Al4AsP3 in #156 by WC → hole mass (harmonic mean over directions) 0.361 m_e
GeSiW2 in #10, using the Ti2SiGe cell parameters by LDA+SOC (remark: doubtful: a control may not isolate what it is meant to, or may not be quite as described) → density of states within about 0.2 eV of the Fermi level 0.856 states/eV per atom, mean Fermi velocity 4.007 10⁵ m/s